First-principles data

The reaction Hf* + 4 F* → Hf vacancy + HfF4(g) at a top Hf atom (originally bonded to 5 F and 1 O) on amorphous HfO2 (6.7 F nm⁻²) (simulation cell with a 1.19 nm² cross-section parallel to the surface) was studied in HSE06-D3(BJ)//r2SCAN+rVV10 (remark: not checked against measurements; one patch of a glass that a learned potential made; the surface is metastable, as it has a lower form), where its energy to desorb the etch product equals 3.98 eV. Within ωB97M-V//r2SCAN+rVV10, the reaction Al(Me2amd)2* + F* → Al vacancy + AlF(Me2amd)2(g) (Me2amd = N,N'-dimethylacetamidinate) at a top Al atom (originally bonded to 3 F and 3 O) on fluorinated α-Al2O3(0001), with 10.2 F per nm² (in a rebuilt form of the surface, 1.37 nm² cell) (remark: not checked against measurements; the starting site has a lower form; the surface has many rebuilt forms, and lower ones may exist) is found to have an energy to desorb the etch product of 6.55 eV. The reaction Zn(HCOO)2* + 2 H* (on O) → Zn vacancy holding 2 H + Zn(HCOO)2(g) at a top Zn atom (originally bonded to 3 O) on clean (10-10) facet of wurtzite-structure ZnO (simulation cell with a 1.34 nm² cross-section parallel to the surface) was studied in rev-vdW-DF2//r2SCAN+rVV10 (remark: not checked against measurements; a state may be metastable), where its energy to desorb the etch product equals 3.16 eV. The reaction AlCl3* → Al vacancy + AlCl3(g) at a top Al atom (originally bonded to 5 F) on α-AlF3(11-20) slab (simulation cell with a 1.39 nm² cross-section parallel to the surface) was studied in rev-vdW-DF2//r2SCAN+rVV10 (remark: not checked against measurements; a state may be metastable), where its energy to desorb the etch product equals 2.23 eV. Within rev-vdW-DF2//r2SCAN+rVV10, the reaction Zr(NH3)2* + 4 F* → ZrF4(NH3)2(g) at the added Zr atom (originally bonded to 6 F) on β-ZrF4(100) + 1 ZrF4 unit (simulation cell with a 1.54 nm² cross-section parallel to the surface) (remark: not checked against measurements) is found to have an energy to desorb the etch product of 2.41 eV. The reaction Ga(HCOO)2* + F* → Ga vacancy + GaF(HCOO)2(g) at a top Ga atom (originally bonded to 3 F and 2 O) on fluorinated β-Ga2O3(010) with 11.6 F/nm² (simulation cell with a 1.37 nm² cross-section parallel to the surface) was studied in rev-vdW-DF2//r2SCAN+rVV10 (remark: not checked against measurements; the surface is metastable, as it has a lower form), where its energy to desorb the etch product equals 4.78 eV.